Simulation summary

Sn3PtPdRhLa3 (space group P-6) by r2SCAN meta-GGA -> absorptive part of the interband relative permittivity at 0.5 eV 17, absorptive part of the interband relative permittivity at 0.75 eV 12, absorptive part of the interband relative permittivity at 1 eV 21, absorptive part of the interband relative permittivity at 1.25 eV 23, absorptive part of the interband relative permittivity at 1.5 eV 30, absorptive part of the interband relative permittivity at 2 eV 20
InRuCe (space group C2/m) by r2SCAN meta-GGA -> absorptive part of the interband relative permittivity at 0.5 eV 39, absorptive part of the interband relative permittivity at 0.75 eV 35, absorptive part of the interband relative permittivity at 1 eV 29, absorptive part of the interband relative permittivity at 1.25 eV 24, absorptive part of the interband relative permittivity at 1.5 eV 22, absorptive part of the interband relative permittivity at 2 eV 18
Pt5BaGe3 (space group Cmcm) by r2SCAN meta-GGA -> absorptive part of the interband relative permittivity at 0.5 eV 45, absorptive part of the interband relative permittivity at 0.75 eV 39, absorptive part of the interband relative permittivity at 1 eV 29, absorptive part of the interband relative permittivity at 1.25 eV 25, absorptive part of the interband relative permittivity at 1.5 eV 24, absorptive part of the interband relative permittivity at 2 eV 17
La4ScAg5 (space group P4/mmm) by r2SCAN meta-GGA -> absorptive part of the interband relative permittivity at 3 eV 7.2, absorptive part of the interband relative permittivity at 5 eV 4.8
Sn2Au5Sb2 (space group C2/m) by r2SCAN+rVV10 -> absorptive part of the interband relative permittivity at 3 eV 14, absorptive part of the interband relative permittivity at 5 eV 4.7
ordered YGe0.5Si0.5 (space group Pmc21) by r2SCAN meta-GGA -> absorptive part of the interband relative permittivity at 0.5 eV 12, absorptive part of the interband relative permittivity at 0.75 eV 23, absorptive part of the interband relative permittivity at 1 eV 24, absorptive part of the interband relative permittivity at 1.25 eV 14, absorptive part of the interband relative permittivity at 1.5 eV 12, absorptive part of the interband relative permittivity at 2 eV 13
InTc2Hf3 (space group P4/mmm) by r2SCAN meta-GGA -> absorptive part of the interband relative permittivity at 3 eV 24, absorptive part of the interband relative permittivity at 5 eV 11
ScZrW4 (space group F-43m) by r2SCAN meta-GGA -> absorptive part of the interband relative permittivity at 3 eV 18, absorptive part of the interband relative permittivity at 5 eV 12